r2SCAN meta-GGA predicts that a Ge-centred dangling bond with Si₂Ge back-bonds near the SiO2/Si0.75Ge0.25(001) interface with Si0.75Ge0.25 at its own relaxed lattice constant (1.4 Å into the Si0.75Ge0.25 from interface 1, total charge +1, reaction: Ge-H + H on an anion → bare Ge + H2) (remark: one path at one site in one model; the reactants have a lower arrangement; the same calculation in HSE06 missed its lab check) has an initial state (IS) energy with the zero set at the noninteracting neutral dangling bond, gas-phase H2 and Si0.75Ge0.25 valence-band-edge hole of 0.56 eV.